First-principles data

one Zr adatom on free-standing 1L 1H-MoS$_2$ with one substitutional Re (Re_Mo)
functional: r2SCAN+rVV10
remark: not checked against measurements
cross-layer diffusion barrier starting at the landing site: 2.01 eV

ferroelectric orthorhombic HfO$_2$, Si–Sc defect pair (Si$_{Hf}$–Sc$_{Hf}$), charge -2, spin 1/2, about C1 symmetry, nucleus: O with 3 Hf at 2.07 to 2.18 Å, 2.58 Å from the atom with the most spin
functional: HSE06
remark: the electron may be partly the host's own
principal component of A(¹⁷O) with the smallest absolute value: -20.6 MHz
intermediate-magnitude principal value of the ¹⁷O hyperfine tensor: -20.6 MHz
principal component of A(¹⁷O) with the largest absolute value: -30.9 MHz
core contribution to the ¹⁷O Fermi contact term: 2.16 MHz

rhombohedral AlLaO$_3$ (R-3c), Gd on the Al site (Gd$_{Al}$)
functional: r²SCAN
number of unpaired electrons outside 4f shells in charge state +1: 1
number of unpaired electrons outside 4f shells in charge state 0: 0.0

the reaction Al(CH3)3F* + WOF3* → Al(CH3)2F* + WO(CH3)F3* on W(110)
functional: rev-vdW-DF2
remark: a lower path, on which other bonds change too, may exist; further bonds break past the saddle
d$_{TS}$(Al-C), breaking bond: 2.15 Å
C–W distance in the transition state, forming bond: 2.45 Å
imaginary frequency of the transition state (magnitude, rigid slab): 163 cm⁻¹
q$_{ads}$(TS), net Bader charge: -2.10 e
ZPE correction to the forward barrier: 0.01 eV

Cu (Fm-3m), Br bound to a monovacancy, Br in 12-fold Cu coordination
functional: r²SCAN
d$_{min}$(Br-Cu): 2.65 Å
off-center displacement of Br from the vacancy at the nearest ideal Cu site: 0.00 Å

Hf single atom + V_Se(top) in free-standing GaSe monolayer
functional: HSE06+rVV10 on r2SCAN+rVV10 geometries
remark: the same calculation in r2SCAN+rVV10 missed its lab check; the highest hop lies on one face, not in the crossing
saddle-point energy for permeation relative to the free atom: -2.46 eV
ΔE$_{TS}$ for passing through the sheet (ref. adatom on pristine sheet): -1.50 eV

monoclinic ZrO2 (P21/c), Te on O's site, charge +2, on the O site with 3 Zr at 2.05 to 2.16 Å, atom: Te with 3 O at 2.17 to 2.64 Å and 7 Zr at 2.63 to 3.62 Å, part of the defect
functional: r²SCAN
Te Bader charge q (ground state): 0.22 e

(101)-oriented alpha-cristobalite SiO$_2$ with 4.9 Q3 Si-OH surface sites per nm², band of the bend of OH bonded to Mg and Si (the higher in wavenumber of 2 such; one mode per cell) at the reacting site after the step Mg-O-H* + HfCl4 → Mg-O-HfCl3* + HCl (earlier: MgCp2 binds at O-H and loses Cp as CpH, then H2O replaces the grafted group's Cp with OH, releasing CpH), 1.6 nm² per periodic cell
functional: r2SCAN+rVV10
remark: such values missed their lab check in r2SCAN+rVV10; the product may have lower forms
harmonic normal-mode frequency: 1046 cm⁻¹

gas-phase dissociative electron attachment e⁻ + In(NH2)(NHtBu)2 → In(NHtBu)2 + NH2⁻
functional: PBE0-D3(BJ)//ωB97X-D3(BJ)
remark: not checked against measurements
E$_{th}$ (thermochemical, 0 K): 2.33 eV

Ta(NtBu)(NEt2)3 adsorbed on a free monolayer of h-BN, associative (non-dissociative) adsorption at 0.74 nm⁻²
functional: r2SCAN+rVV10
shortest non-bonded adsorbate H to surface B distance: 2.54 Å

Mo monomer on Ta(110) with a quarter of the first-layer atoms replaced by Mn
functional: PBEsol
remark: not checked against measurements; the clean slab's structure differs between functionals; the added element's arrangement is assumed
lowest-barrier direction's hop activation energy: 1.811 eV
exchange-mechanism migration barrier of the adatom at the surface: 0.403 eV

cubic diamond (C), O–Mg defect pair (O$_{C}$–Mg$_{C}$), charge 0, spin 1, about Cs symmetry, nucleus: C with 3 C at 1.49 to 1.50 Å and 1 Mg at 2.01 Å, 4.31 Å from the atom with the most spin
functional: HSE06
remark: the ground state is unsure
principal ¹³C hyperfine coupling constant of smallest magnitude: 30.0 MHz
intermediate-magnitude principal value of the ¹³C hyperfine tensor: 30.3 MHz
¹³C hyperfine tensor eigenvalue with the largest absolute value: 107 MHz
core-polarization correction to the ¹³C Fermi-contact hyperfine coupling: -29.5 MHz